Calculated properties

We ran MACE-MPA-0 (machine-learned potential) on ordered GaAs₀.₈Sb₀.₂ (R3m, no. 160) (under biaxial strain of -3% in the (101̄0) plane, other dimensions fixed) and found that its E(ε) − E(0) is 21.39 meV per atom and its mean in-plane normal stress in the tension-positive convention is -4.995 GPa. We ran PBEsol on ordered Mg₀.₃₇₅Zn₀.₆₂₅S₀.₈₇₅Se₀.₁₂₅ (P3m1, no. 156) (under biaxial strain of -2% in the (112̄0) plane) and found that its E(ε) − E(0) is 5.856 meV per atom and its mean in-plane normal stress in the tension-positive convention is -2.133 GPa. We ran PBE on CsAuCuCl3 (Ama2) (+1.6% uniaxial strain along [100], other dimensions held) and found that its E(ε) − E(0) is 0.342 meV per atom and its σ (uniaxial, tension positive) is 0.212 GPa. When LiAg₇ (Fm3̄m, no. 225) (applied [001]–[110] shear of +3%) is calculated with GFN1-xTB (tight binding), the E(ε) − E(0) is 1.224 meV per atom and the shear stress is 0.792 GPa. When zinc-blende indium monoarsenide (F4̄3m, no. 216) (uniaxial strain ∥ [111]: +1.5%, transverse dimensions constant) is calculated with GFN1-xTB (tight binding), the E(ε) − E(0) is 1.525 meV per atom and the σ (uniaxial, tension positive) is 1.163 GPa. When Li2TaNbO6 (R3) (+2% biaxial strain in the (0001) plane) is calculated with PBE, the E(ε) − E(0) is 5.130 meV per atom and the mean in-plane normal stress in the tension-positive convention is 3.980 GPa. We ran PBE+D3(BJ) on InTe (P63/mmc) (+1.6% uniaxial strain along [11-20], other dimensions held) and found that its E(ε) − E(0) is 1.394 meV per atom and its σ (uniaxial, tension positive) is 0.777 GPa. When Zr₆TiGeO₁₆ (C2, no. 5) (under biaxial strain of -1.2% in the (001) plane) is calculated with SevenNet-l3i5+D3(BJ) (machine-learned potential), the E(ε) − E(0) is 1.353 meV per atom and the mean in-plane normal stress in the tension-positive convention is -1.819 GPa. When MgZnO2 (Cm) (+1.5% uniaxial strain along [001]) is calculated with PW91 (remark: doubtful: it includes the strain energy of another functional's geometry), the E(ε) − E(0) is 0.888 meV per atom. When ordered Sn₀.₁₂₅Ge₀.₁₂₅Si₀.₇₅ (Cm, no. 8) (under biaxial strain of +0.8% in the (010) plane) is calculated with GFN1-xTB (tight binding), the E(ε) − E(0) is 1.401 meV per atom and the mean in-plane normal stress in the tension-positive convention is 1.184 GPa. When Sc3AlN4 (Cmmm) (-1% uniaxial strain along [001]) is calculated with CHGNet 0.3.0 (machine-learned potential), the E(ε) − E(0) is 0.832 meV per atom and the σ (uniaxial, tension positive) is -2.299 GPa. When h-boron nitride (uniaxial strain ∥ [112̄0]: +2.4%, transverse dimensions constant) is calculated with rev-vdW-DF2, the E(ε) − E(0) is 13.44 meV per atom and the σ (uniaxial, tension positive) is 19.70 GPa. When a sheet of GeSe (+1% uniaxial strain in its plane, at right angles to a shortest lattice vector) is calculated with PBEsol, the E(ε) − E(0) is 0.172 meV per atom and the σ2D (uniaxial, tensile positive) is 0.239 N/m. We ran PET-MAD-S 1.6 (machine-learned potential) on MgCu₂ (I4/mmm, no. 139) (-1.5% uniaxial strain parallel to [100]) and found that its E(ε) − E(0) is 0.277 meV per atom and its σ (uniaxial, tension positive) is -0.388 GPa. We ran rigid-ion Morse (force field) on Ba₂SrTi₃O₉ (Amm2, no. 38) (under biaxial strain of -2.4% in the (001) plane) (remark: doubtful) and found that its E(ε) − E(0) is 16.61 meV per atom and its mean in-plane normal stress in the tension-positive convention is -9.141 GPa. We ran PET-OMat-S (machine-learned potential) on ordered PdNiGe₀.₅Si₁.₅ (Pm, no. 6) (under biaxial strain of +1.5% in the (001) plane) and found that its E(ε) − E(0) is 3.518 meV per atom and its mean in-plane normal stress in the tension-positive convention is 2.714 GPa. We ran PBEsol on ordered AlAs₀.₅Sb₀.₅ (P3m1, no. 156) (under biaxial strain of -1% in the (0001) plane) and found that its E(ε) − E(0) is 2.200 meV per atom and its mean in-plane normal stress in the tension-positive convention is -1.380 GPa. When Ge3Si (P3m1) (-1.5% biaxial strain in the (0001) plane) is calculated with PW91, the E(ε) − E(0) is 5.826 meV per atom and the mean in-plane normal stress in the tension-positive convention is -2.767 GPa. When ordered Y₃Sc₀.₅In₀.₅N₄ (C2/m, no. 12) (+0.75% uniaxial strain parallel to [001]) is calculated with PET-OMat-S (machine-learned potential), the E(ε) − E(0) is 0.598 meV per atom and the σ (uniaxial, tension positive) is 1.846 GPa. We ran PBEsol on 3C-SiC (F-43m) (+3.6% uniaxial strain along [110]) and found that its E(ε) − E(0) is 17.69 meV per atom and its σ (uniaxial, tension positive) is 14.81 GPa. When TaNb (Cmmm) (+2.25% shear strain between [010] and [001]) is calculated with SevenNet-l3i5 (machine-learned potential), the E(ε) − E(0) is 0.996 meV per atom and the shear stress is 0.769 GPa. When Hg₃STe₂ (P3m1, no. 156) (uniaxial strain ∥ [0001]: +1.5%, transverse dimensions constant) is calculated with PBEsol, the E(ε) − E(0) is 1.632 meV per atom and the σ (uniaxial, tension positive) is 1.129 GPa. We ran LDA on In2Si2O7 (C2/m) (+3% biaxial strain in the (100) plane) and found that its E(ε) − E(0) is 14.47 meV per atom and its mean in-plane normal stress in the tension-positive convention is 6.656 GPa. We ran PBE on CuGaSSe (Cc, no. 9) (under biaxial strain of +1.5% in the (001) plane) and found that its E(ε) − E(0) is 2.415 meV per atom and its mean in-plane normal stress in the tension-positive convention is 1.224 GPa.